Simulation summary

Within DFT-HSE06, SbPS (space group P1, No. 1) is found to have a calculated band gap energy Eg of the free-standing monolayer of 2.17 eV.
PbO (space group Pnma, No. 62) was studied in DFT-HSE06, where its calculated band gap energy Eg of the free-standing monolayer equals 3.46 eV.
HfTiSe4 (space group P2/m) was studied in DFT-HSE06, where its calculated band gap energy Eg of the free-standing monolayer equals 0.60 eV.
Sr2P (space group P-3m1) was studied in r2SCAN+rVV10, where its calculated band gap energy Eg of the free-standing monolayer equals 0.00 eV.
Within DFT-HSE06, MgGa2Br4 (space group C2/m) is found to have a calculated band gap energy Eg of the free-standing monolayer of 3.29 eV.
PdCl2 (space group P21/c, No. 14) was studied in DFT-HSE06, where its calculated band gap energy Eg of the free-standing monolayer equals 2.53 eV.
MnMo2F12 (space group P-1, No. 2) was studied in r2SCAN+U+rVV10, where its calculated band gap energy Eg of the free-standing monolayer equals 1.78 eV.
Within DFT-HSE06, Na2TeI6 (space group R-3, No. 148) is found to have a calculated band gap energy Eg of the free-standing monolayer of 2.93 eV.
Within DFT-HSE06, SbSeF (space group P3m1, No. 156) is found to have a calculated band gap energy Eg of the free-standing monolayer of 2.67 eV.
Li2PuI6 (space group P-31m, No. 162) was studied in r2SCAN+rVV10, where its calculated band gap energy Eg of the free-standing monolayer equals 0.64 eV, its calculated smallest direct gap of the isolated layer equals 0.77 eV and its calculated Eg (monolayer, with SOC) equals 0.81 eV.
Within r2SCAN+rVV10, C20H12Cd3N14S6 (space group P-1, No. 2) is found to have a calculated band gap energy Eg of the free-standing monolayer of 2.37 eV and a calculated smallest direct gap of the isolated layer of 2.40 eV.
Within DFT-HSE06, Sn2P2S6 (space group R-3, No. 148) is found to have a calculated band gap energy Eg of the free-standing monolayer of 2.32 eV.
GeO (space group Pbcm) was studied in DFT-HSE06, where its calculated band gap energy Eg of the free-standing monolayer equals 4.09 eV.
Within r2SCAN+rVV10, RbLiPbS2 (space group C2/m, No. 12) is found to have a calculated band gap energy Eg of the free-standing monolayer of 2.58 eV, a calculated smallest direct gap of the isolated layer of 2.58 eV and a calculated Eg (monolayer, with SOC) of 2.43 eV.
C3H5LiO2 (space group P21/c, No. 14) was studied in DFT-HSE06, where its calculated band gap energy Eg of the free-standing monolayer equals 6.68 eV.
Within DFT-HSE06, InGaS3 (space group C2/m, No. 12) is found to have a calculated band gap energy Eg of the free-standing monolayer of 2.74 eV.
PbC10N2H8Br2 (space group C2/m, No. 12) was studied in DFT-HSE06, where its calculated band gap energy Eg of the free-standing monolayer equals 2.18 eV.
In2Se2S (space group C2/m, No. 12) was studied in DFT-HSE06, where its calculated band gap energy Eg of the free-standing monolayer equals 2.42 eV.
Bi3SbSe6 (space group P21/m, No. 11) was studied in DFT-HSE06, where its calculated band gap energy Eg of the free-standing monolayer equals 1.49 eV.
Mn2PdO6 (space group P-31m, No. 162) was studied in DFT-HSE06, where its calculated band gap energy Eg of the free-standing monolayer equals 3.57 eV.
Within DFT-HSE06, C16H20CuMo6N6O22 (space group P-1, No. 2) is found to have a calculated band gap energy Eg of the free-standing monolayer of 3.54 eV.
Within DFT-HSE06, U(BH4)4 (space group Cmcm, No. 63) is found to have a calculated band gap energy Eg of the free-standing monolayer of 3.07 eV.
Within DFT-HSE06, SnSiS3 (space group P21/c, No. 14) is found to have a calculated band gap energy Eg of the free-standing monolayer of 2.95 eV.
PbSe (space group Cmcm) was studied in r2SCAN+rVV10, where its calculated band gap energy Eg of the free-standing monolayer equals 1.65 eV and its calculated Eg (monolayer, with SOC) equals 1.15 eV.